First-principles data

Calculations on monoclinic Al3GaAs3Sb (Cm) with r2SCAN yield a theoretical Eg of 1.25 eV. With B3PW91, we obtain for NaCa2BiO (P4/mmm) a theoretical Eg of 1.77 eV. Calculations on rhombohedral indium scandium aluminum nitride InScAl3N5 (R3m) (under uniaxial strain of +2.4% in the [0001] direction, other dimensions fixed) with PBEsol yield a theoretical Eg of 1.35 eV. Calculations on cubic Mo-Ni compound MoNi2 (Fd-3m) (constrained to the NbNi2 lattice) with HSE06 yield a theoretical Eg of 0.00 eV. With r2SCAN, we obtain for monoclinic strontium molybdenum fluoride SrMoF6 (C2/m) (ε_biax = +0.75% in the (100) plane) (remark: doubtful: it relaxed to a cell whose proportions differ from the given one's by over 8%) a theoretical Eg of 0.47 eV. With LDA, we obtain for SrHfIrAl (F-43m) a theoretical Eg of 0.61 eV. With HSE06, we obtain for B2 CuTi a theoretical Eg of 0.00 eV. Calculations on TiWAl (Cmcm) with HSE06 yield a theoretical Eg of 0.00 eV. Calculations on monoclinic scandium hafnium titanium carbide ScHfTi2C4 (P2/m) with MS0 yield a theoretical Eg of 0.00 eV. Calculations on orthorhombic Al2NP (Pmc21) (under uniaxial strain of -4.5% in the [010] direction, other dimensions fixed) with mTASK yield a theoretical Eg of 2.01 eV. With HISS, we obtain for trigonal Ca-Sn compound CaSn2 (P-3m1) (under uniaxial strain of +4.5% in the [11-20] direction) a theoretical Eg of 0.00 eV. With PBEsol, we obtain for Ag2FePbS4 (Fmm2) a theoretical Eg of 0.00 eV.